First-principles data

WC run on Cu2ScGaSe4 in I-42m (remark: doubtful: it includes the strain energy of another functional's geometry) finished: ΔH_f = -0.68 eV atom⁻¹
RPA@r²SCAN run on ordered Hf0.75Zr0.25H2 in I4/mmm finished: ΔH_f = -0.46 eV atom⁻¹
DFT (LDA) run on NbNi2Si2 in I4/mmm finished: ΔH_f = -0.66 eV atom⁻¹
DFT-r2SCAN run on ordered Cd0.4Zn0.6S0.8Se0.2 in R3m finished: ΔH_f = -0.88 eV atom⁻¹
DFT-r2SCAN run on ordered Cd0.125Hg0.375Zn0.5S in P3m1 finished: ΔH_f = -0.65 eV atom⁻¹
DFT-HSE06 run on ordered Lu2Se2.5S0.5 in P-1 (remark: doubtful: it includes the strain energy of another functional's geometry) finished: ΔH_f = -2.05 eV atom⁻¹
SCAN run on Cu2ZnSiSe2Te2 in Fmm2 (remark: doubtful: it includes the strain energy of another functional's geometry) finished: ΔH_f = -0.29 eV atom⁻¹
DFT-PBEsol run on ZnGeN2 in R-3m finished: ΔH_f = 0.06 eV atom⁻¹